Calculated properties

HISS gives a (110)-oriented surface of Ru5SnTi4 (space group P4/mmm) (8.7 Å thick film) (remark: doubtful: it includes the strain energy of another functional's geometry) a surface energy σ of 2.76 J m-2.

DFT-HSE06 predicts that a (100)-oriented surface of Ni6SeSnTe (space group I4mm) (7.4 Å thick film) (remark: doubtful: it includes the strain energy of another functional's geometry) has a surface energy σ of 1.22 J m-2.

MACE-MPA-0 (machine-learned potential) gives a (010)-oriented surface of Mg2O4Zr (space group C2/m) (6.6 Å thick film) a surface energy σ of 1.01 J m-2.

DFT (LDA) predicts that a (110)-oriented surface of RhSbV (space group F-43m) (6.4 Å thick film) (remark: doubtful: it includes the strain energy of another functional's geometry) has a surface energy σ of 1.66 J m-2.

MS-B86bl predicts that a (100)-oriented surface of KP2Rh2 (space group I4/mmm) (5.8 Å thick film) (remark: doubtful: it includes the strain energy of another functional's geometry) has a surface energy σ of 1.05 J m-2.

DFT-PBEsol predicts that a (10-10)-oriented surface of MnNi5 (space group P-62m) (14.8 Å thick film) has a surface energy σ of 2.80 J m-2.

MACE-MPA-0 (machine-learned potential) predicts that a (110)-oriented surface of ordered Sr0.8Ca0.2Te (space group I4/mmm) (13.1 Å thick film) has a surface energy σ of 0.29 J m-2.

DFT-PBEsol gives a (100)-oriented surface of Hf4Rh3Ru (space group I4/mmm) (6.8 Å thick film) a surface energy σ of 1.90 J m-2.

rev-vdW-DF2 gives a (100)-oriented surface of NaO (space group Immm) (12.5 Å thick film) (remark: doubtful: it includes the strain energy of another functional's geometry) a surface energy σ of 0.72 J m-2.

DFT-r2SCAN gives a (11-20)-oriented surface of AcF6Ga (space group R-3m) (3.6 Å thick film) a surface energy σ of 0.52 J m-2.

r²SCAN+SOC gives the (100) surface of Ta4AlSi (space group I422) (9.3 Å film) a surface energy σ of 3.15 J m-2.

DFT-PBEsol predicts that the (0001) surface of CaAu3Zn3 (space group P63/m) (10.5 Å film) has a surface energy σ of 0.96 J m-2.

DFT-PBEsol gives the (010) surface of Mn3ReO6 (space group P21/c) (7.8 Å film) (remark: not the ground state; doubtful) a surface energy σ of 1.06 J m-2.

PET-MAD-S 1.6 (machine-learned potential) gives a (110)-oriented surface of Cl6Fr2Ni (space group Fm-3m) (3.6 Å thick film) a surface energy σ of 0.23 J m-2.

DFT (LDA) gives a (101)-oriented surface of AuBi2Ca (space group P4/nmm) (12.6 Å thick film) (remark: doubtful: it includes the strain energy of another functional's geometry) a surface energy σ of 0.68 J m-2.

DFT-PBEsol predicts that the (100) surface of Sr2CeO4 (space group Pbam) (9.1 Å film) has a surface energy σ of 1.13 J m-2.

DFT-HSE06 predicts that a (11-20)-oriented surface of BaCu2Ni (space group R-3m) (4.2 Å thick film) (remark: doubtful: it includes the strain energy of another functional's geometry) has a surface energy σ of 0.85 J m-2.

DFT-r2SCAN gives a (100)-oriented surface of NbPd7 (space group I4/mmm) (9.8 Å thick film) a surface energy σ of 1.94 J m-2.

SevenNet-l3i5 (machine-learned potential) gives a (100)-oriented surface of ordered Mn2Ga0.5Al2.5 (space group C2/m) (11.8 Å thick film) a surface energy σ of 1.47 J m-2.

DFT-HSE06 predicts that a (010)-oriented surface of Cu5PtSc6 (space group Cmmm) (20.5 Å thick film) (remark: doubtful: it includes the strain energy of another functional's geometry) has a surface energy σ of 1.41 J m-2.

DFT-r2SCAN gives a (0001)-oriented surface of ilmenite O3SnZn (18.7 Å thick film) a surface energy σ of 0.56 J m-2.

PET-MAD-S 1.6 (machine-learned potential) gives the (100) surface of BaMg2PtAu (space group I4mm) (8.7 Å film) a surface energy σ of 0.89 J m-2.

r²SCAN+SOC gives a (110)-oriented surface of Hf2InZn (space group P4/mmm) (6.4 Å thick film) (remark: doubtful: it includes the strain energy of another functional's geometry) a surface energy σ of 1.59 J m-2.

DFT-HSE06 gives a (100)-oriented surface of GeIrMg (space group P4/nmm) (8.2 Å thick film) (remark: doubtful: it includes the strain energy of another functional's geometry) a surface energy σ of 1.39 J m-2.